Simulation summary

| Crystal | Space group | Case | Theory | Remark | Result |
|---|---|---|---|---|---|
| zinc tin nitride ZnSnN<sub>2</sub> | R-3m | - | PET-OMAD-S+D3(BJ) (machine-learned potential) | without LO-TO splitting | highest optical phonon frequency at Γ 585 1/cm |
| Na2ZnHfO4 | C2/m | +3.6% shear strain between [010] and [100] | PBE | - | strain energy 2.145 meV atom⁻¹; shear stress component 1.554 GPa |
| Ca<sub>3</sub>SiSe | Imma | (001)-plane biaxial strain: -2% | MACE-MPA-0+D3(BJ) (machine-learned potential) | - | cell volume per atom 29 Å^3/atom |
| Sr3Mn2P4 | C2/c | - | PBE | - | magnetization M 0.0 μ_B/atom |